First-principles data

- adlayer of CN on the Al termination of RuAl(100), surface cell area 1.07 nm²: optB88-vdW//rev-vdW-DF2 (remark: not checked against measurements; the surface itself rearranges; at best metastable in rev-vdW-DF2; may be far too high, as forms that rebuild the surface were set aside) mean formation energy per adsorbate (11.2 per nm², against CH4(g), NH3(g) and H2(g)) 2.53 eV
- adlayer of IrCp on Ir(111), surface cell area 1.61 nm²: r²SCAN+rVV10//rev-vdW-DF2 (remark: not checked against measurements; a forced packing, past saturation) mean formation energy per adsorbate (5.6 per nm², against Ir(s), CH4(g) and H2(g)) 6.78 eV